{"compound": "rutile germania", "space_group": "P42/mnm", "system": "Au-on-Ge substitution (Au_Ge), charge +1, atom: Ge with 6 O at 1.85 to 1.90 Å, 3.5 Å from the defect", "method": "r²SCAN ΔSCF", "remark": "such values missed their lab check", "Ge 2p XPS chemical shift relative to the defect-free host [eV]": 0.29, "initial-state term of ΔE_B(Ge 2p) (defective minus perfect crystal) [eV]": 0.32, "final-state contribution to the Ge 2p core-level shift relative to the perfect crystal [eV]": -0.03}
{"compound": "substrate-free HfO2 film 5 cation layers thick, cut parallel to the (111) plane of the cubic Fm-3m crystal", "system": "adsorbate density 1 HF/44 Å² on each face", "method": "r²SCAN on r²SCAN+rVV10 geometries", "remark": "not checked against measurements; the film left that phase as it relaxed, and what it became depends on the search; the bare film was held to its symmetry", "binding energy per adsorbed HF relative to the pristine film (negative for favorable binding) [eV]": -2.675}